{"formula": "rhombohedral GaAl4As3P2", "sg": "R3m, no. 160", "xc": "r2SCAN meta-GGA", "ΔE_f [eV/atom]": -0.63}
{"formula": "trigonal Na6OTe2", "sg": "P-3m1, no. 164", "xc": "DFT (PBEsol)", "V/N [Å^3/atom]": 23.0}
{"formula": "cubic ScCu4Au", "sg": "F-43m, no. 216", "case": "constrained to the ScNi4Au lattice", "xc": "HSE06 hybrid DFT", "calculated E_g [eV]": 0.00}
{"formula": "rhombohedral RbInO2", "sg": "R3m, no. 160", "xc": "PET-OMAD-S+D3(BJ) (machine-learned potential)", "compression modulus [GPa]": 96}